| formula | space group | theory | V_zz at the Cr nucleus [×10²¹ V/m²] | asymmetry parameter η of the Cr EFG tensor | abs(C_Q) for Cr [MHz] | highest pure quadrupole resonance frequency of chromium [MHz] |
|---|---|---|---|---|---|---|
| V3CrGa2C2 | P3m1 | DFT-r2SCAN | 0.84 | 0.73 | 3.04 | 1.65 |